Calculated properties

Zn4MnTe5 in Cm was studied in r²SCAN+rVV10, where its conduction-band effective mass at 8° from the a axis equals 0.80 m₀, its electron effective mass me* along the b direction equals 1.5 m₀ and its electron effective mass at 8° from the normal to the ab plane equals 3.6 m₀.
Within r²SCAN, Na5ReN4 in Pmmn is found to have an electron effective mass me* along the b direction of 1.1 m₀, an electron m* (∥ a) of 1.1 m₀ and an electron mass parallel to the c-axis of 2.2 m₀.
Cs4HI2Br in P2/m was studied in r²SCAN+rVV10, where its electron effective mass me* along the b direction equals 0.56 m₀, its me* at 3° from [101] equals 0.59 m₀ and its me* at 3° from [10−1] equals 1.3 m₀.
Within r²SCAN, CdRhF5 in C2/c is found to have an electron mass parallel to the c-axis of 0.62 m₀, a me* (⊥ bc) of 11 m₀ and an electron effective mass me* along the b direction of 32 m₀.
Within r²SCAN+rVV10, Na2AgYCl6 in R3 is found to have an effective mass of electrons in the (001) plane of 1.2 m₀ and an electron mass parallel to the c-axis of 1.2 m₀.
Within r²SCAN+rVV10, C12H17NO3S in P-1 is found to have a me* at 8° from [1−10] of 10 m₀ and a me* at 19° from [10−1] of 11 m₀.
Within r²SCAN, CaBeAsH in R-3m is found to have an effective mass of electrons in the (001) plane of 0.39 m₀ and an electron mass parallel to the c-axis of 0.68 m₀.
CaFe4(PO4)4 in P-1 was studied in r²SCAN+U, where its conduction-band effective mass at 6° from the a axis equals 18 m₀.
C18H18ClNO in P-1 was studied in r²SCAN+rVV10, where its electron effective mass me* (11° off the b-axis) equals 2.8 m₀, its conduction-band effective mass at 5° from the a axis equals 6.0 m₀ and its electron effective mass at 5° from the normal to the ab plane equals 24 m₀.
Within r²SCAN+rVV10, C17H13NO4 in P21 is found to have an electron m* (∥ a) of 3.4 m₀ and an electron effective mass me* along the b direction of 11 m₀.
K3TmNb2O8 in P-3m1 was studied in r²SCAN, where its effective mass of electrons in the (001) plane equals 1.0 m₀ and its electron mass parallel to the c-axis equals 2.0 m₀.
Within r²SCAN+rVV10, CsCu2BrCl2 in P21/m is found to have a conduction-band effective mass at 2° from the a axis of 0.40 m₀, an electron effective mass me* along the b direction of 0.44 m₀ and an electron effective mass at 2° from the normal to the ab plane of 0.46 m₀.
BiHg4S2Cl5 in P21 was studied in r²SCAN+rVV10, where its electron effective mass me* along the b direction equals 0.33 m₀, its conduction-band effective mass at 7° from the a axis equals 0.58 m₀ and its electron effective mass at 7° from the normal to the ab plane equals 1.6 m₀.
Within r²SCAN, Ba3Ga2ZrO8 in P-3m1 is found to have an effective mass of electrons in the (001) plane of 0.71 m₀ and an electron mass parallel to the c-axis of 1.1 m₀.
Rb2NaPbF6 in I4/m was studied in r²SCAN, where its effective mass of electrons in the (001) plane equals 2.7 m₀ and its electron mass parallel to the c-axis equals 4.8 m₀.
Within r²SCAN+rVV10, LaInTe2 in Amm2 is found to have an electron m* (∥ a) of 0.068 m₀, an electron effective mass me* along the b direction of 0.29 m₀ and an electron mass parallel to the c-axis of 2.6 m₀.